{"compound": "Sc4S3N", "space_group": "#221", "method": "LDA", "remark": "doubtful: the cell and its end members may not have kept one structure", "energy relative to the composition-weighted average of ScS and ScN in their Fm-3m forms [meV/atom]": 208.5}